compound & case & theory & remark & Fermi level, counted upwards from the conduction band minimum, at which the ion takes two electrons and parts into a neutral O vacancy and a distant ion (charge +1) [eV] \\
\hline
fluorine substituting for oxygen in amorphous indium gallium zinc oxide (In:Ga:Zn = 1:1:2) & on a fourfold-coordinated O site with Zn (1.97, 2.07 Å) and In (2.13, 2.29 Å) neighbors in the defect-free host & hybrid DFT (HSE06) & a learned potential made the glass; not checked against measurements; one site in one model & 0.55 \\
F_O in low-density a-InGaZnO4 (5.53 g/cm³) & site-averaged value & DD-PBE0 & a learned potential made the glass; not checked against measurements; some of the neutral vacancies are shallow in r2SCAN, and may ionise in a larger cell & -0.06 \\
F on O's site in amorphous In-Ga-Zn oxide (In:Ga:Zn = 10:1:1) & at an O site originally bonded to Ga at 1.86 Å, In at 2.18 Å, In at 2.24 Å, In at 2.28 Å & DD-PBE0 & a learned potential made the glass; not checked against measurements; one site in one model; includes a lasting rearrangement of the glass & 0.41 \\
fluorine substituting for oxygen in amorphous indium gallium zinc oxide (In:Ga:Zn = 5:1:6) & O site with Ga–O = 1.90 Å, Zn–O = 1.97, 2.12 Å and In–O = 2.11 Å before defect formation & HISS & a learned potential made the glass; not checked against measurements; one site in one model & 0.63 \\
one F atom replacing one O atom in amorphous Ga-Zn oxide (Ga:Zn atomic ratio 2:1) & at an O position whose bonds measured 1.81 and 1.88 Å to Ga and 1.99 Å to Zn before the defect was introduced & hybrid DFT (HSE06) & a learned potential made the glass; not checked against measurements; one site in one model; includes a lasting rearrangement of the glass & -0.04 \\
substitutional fluorine impurity (F_O) in amorphous Ga2O3 & on the site of a host O formerly bound to Ga (1.86 Å), Ga (1.94 Å), Ga (2.05 Å) and Ga (2.08 Å) & DFT (r2SCAN) & a learned potential made the glass; not checked against measurements; one site in one model; a lower form of another sort isn't counted & -0.22 \\
Cl on O's site in amorphous In-Ga oxide (In:Ga = 1:2) & at an O site originally bonded to Ga at 1.88 Å, Ga at 1.94 Å, Ga at 2.03 Å, Ga at 2.07 Å & HSE06 (relaxed in HSE06) & a learned potential made the glass; not checked against measurements; one site in one model; includes a lasting rearrangement of the glass & 0.06 \\
one F atom replacing one O atom in amorphous Ga-Zn oxide (Ga:Zn atomic ratio 1:5) & at an O position whose bonds measured 1.80 and 1.82 Å to Ga and 1.96 Å to Zn before the defect was introduced & HISS & a learned potential made the glass; not checked against measurements; one site in one model; includes a lasting rearrangement of the glass & -0.01 \\
one F atom replacing one O atom in amorphous In-Ga oxide (In:Ga atomic ratio 1:1) & at an O site with original In–O bond lengths of 2.05, 2.06 and 2.09 Å & HISS & a learned potential made the glass; not checked against measurements; one site in one model & 0.09 \\
fluorine substituting for oxygen in amorphous indium gallium zinc oxide (In:Ga:Zn = 2:3:1) & on a fourfold-coordinated O site with Ga (1.86, 2.06 Å) and In (2.20, 2.23 Å) neighbors in the defect-free host & HISS & a learned potential made the glass; not checked against measurements; one site in one model & 0.01 \\
F on O's site in amorphous In-Zn oxide (In:Zn = 5:1) & at an O site originally bonded to Zn at 1.87 Å, Zn at 1.91 Å, In at 2.03 Å & DFT (r2SCAN) & a learned potential made the glass; not checked against measurements; one site in one model & 1.04 \\
F on O's site in amorphous In-Ga-Zn oxide (In:Ga:Zn = 3:2:1) & at an O site originally bonded to In at 2.08 Å, In at 2.13 Å, In at 2.27 Å & HISS & a learned potential made the glass; not checked against measurements; one site in one model & 0.35 \\
Cl on O's site in amorphous In-Ga-Zn oxide (In:Ga:Zn = 1:4:1) & at an O site originally bonded to Ga at 1.82 Å, Zn at 1.96 Å, In at 2.08 Å & DFT (r2SCAN) & a learned potential made the glass; not checked against measurements; one site in one model & 0.40 \\
fluorine substituting for oxygen in amorphous indium gallium zinc oxide (In:Ga:Zn = 3:1:2) & on the site of a host O formerly bound to In (2.08 Å), In (2.16 Å), In (2.20 Å) and In (2.28 Å) & HISS & a learned potential made the glass; not checked against measurements; one site in one model & 0.21 \\
one Cl atom replacing one O atom in amorphous Ga-Zn oxide (Ga:Zn atomic ratio 5:1) & at an O site with original Ga–O bond lengths of 1.84, 1.92 and 1.96 Å & hybrid DFT (HSE06) & a learned potential made the glass; not checked against measurements; one site in one model & 0.16 \\
fluorine substituting for oxygen in amorphous indium gallium zinc oxide (In:Ga:Zn = 4:2:3) & O site originally coordinated by Ga (1.80 Å), Zn (1.89 Å) and In (2.14 Å) & hybrid DFT (HSE06) & a learned potential made the glass; not checked against measurements; one site in one model & 0.56 \\
one Cl atom replacing one O atom in amorphous Ga-Zn oxide (Ga:Zn atomic ratio 1:2) & parent site O, CN = 4: Ga (1.89 Å), Zn (1.96, 2.01, 2.02 Å) & DD-PBE0 & a learned potential made the glass; not checked against measurements; one site in one model & -0.20 \\
fluorine substituting for oxygen in amorphous indium gallium zinc oxide (In:Ga:Zn = 2:1:1) & parent site O, CN = 4: Zn (1.97 Å), In (2.16, 2.18, 2.26 Å) & HISS & a learned potential made the glass; not checked against measurements; one site in one model & 0.52 \\
one F atom replacing one O atom in amorphous In-Zn oxide (In:Zn atomic ratio 1:3) & O site, d(O–Zn) = 1.95, 1.98, 2.01 Å and d(O–In) = 2.22 Å in the defect-free cell & hybrid DFT (HSE06) & a learned potential made the glass; not checked against measurements; one site in one model & 0.66 \\
one F atom replacing one O atom in amorphous In-Ga oxide (In:Ga atomic ratio 1:5) & at an O site with original Ga–O bond lengths of 1.87, 1.91 and 1.92 Å & hybrid DFT (HSE06) & a learned potential made the glass; not checked against measurements; one site in one model; includes a lasting rearrangement of the glass & 0.28 \\
fluorine substituting for oxygen in amorphous indium gallium zinc oxide (In:Ga:Zn = 2:1:3) & original O-site coordination: 1 Zn + 2 In at 1.89, 2.05 and 2.12 Å, respectively & HSE06 (relaxed in HSE06) & a learned potential made the glass; not checked against measurements; one site in one model & 0.92 \\
fluorine substituting for oxygen in amorphous indium gallium zinc oxide (In:Ga:Zn = 1:1:4) & O site, d(O–Zn) = 1.87, 1.92, 1.93 Å and d(O–In) = 2.24 Å in the defect-free cell & DFT (r2SCAN) & a learned potential made the glass; not checked against measurements; one site in one model & 0.34 \\
one F atom replacing one O atom in amorphous In-Ga oxide (In:Ga atomic ratio 2:1) & O site with Ga–O bonds of 1.85 and 2.23 Å and In–O bonds of 2.17 and 2.18 Å before substitution & hybrid DFT (HSE06) & a learned potential made the glass; not checked against measurements; one site in one model & 0.81 \\